ScInAl₂N₄ in R-3m, biaxial ε∥ = -2.4%, (0001) plane | DFT (r2SCAN) | length of lattice vector a 2.984 Å | unit-cell parameter c 30.33 Å | density 5.746 g/cm³ | mean NN distance 2.096 Å | shortest center-to-vertex distance in the In coordination polyhedron 2.263 Å | distance from indium to the furthest atom in its first coordination sphere 2.263 Å
TiZrPbSe₆ in R3 | r²SCAN+rVV10 | formation energy per atom -0.9 eV atom⁻¹
KBiTi₂O₆ in P4mm | DFT (PBEsol) | average volume per atom 12 Å³ per atom
Pd₂CuSn in I4/mmm | DFT (PBEsol) | elastic-constant Debye temperature TD 278.2 K
HfV₂CN₂ in I4mm | optPBE-vdW | formation energy per atom -1.1 eV atom⁻¹
SiSn in P3m1, biaxial ε∥ = +1.2%, (10-10) plane | HISS | calculated band gap Eg 0.0 eV
Cs4Ca2TeS3 in Cm | PET-OMat-S (machine-learned potential) | average volume per atom 42 Å³ per atom
AlB2P3 in P3m1 | DFT (PBEsol) (remark: doubtful: it relaxed to a cell whose proportions differ from the given one's by over 8%) | N(E) within ~0.4 eV of EF 0.095 states/eV per atom
Cd6S5Se in P3m1 | hybrid DFT (HSE06) (remark: doubtful: it includes the strain energy of another functional's geometry) | formation energy per atom -0.7 eV atom⁻¹
Hf₂TiC₂ in R-3m | DFT (PBEsol) | C33 322.2 GPa | C44 51.03 GPa | free-carrier plasma energy averaged over all directions 3.374 eV | Drude plasma frequency for light polarized in the basal plane 3.661 eV | intraband plasma frequency ωp (E ∥ c) 2.709 eV | orientation-averaged ρλ product 18.37 10⁻¹⁶ Ω m²
Sc₃AlN₄ in I4/mmm, biaxial ε∥ = +1%, (001) plane | DFT (r2SCAN) | calculated smallest valence-to-conduction band gap at the same k-point 0.778 eV
WFe2Ni in P4/mmm, at 7.5 GPa | DFT (r2SCAN) (remark: doubtful: two programs disagree under PBEsol) | N(E) within ~0.2 eV of EF 0.473 states/eV per atom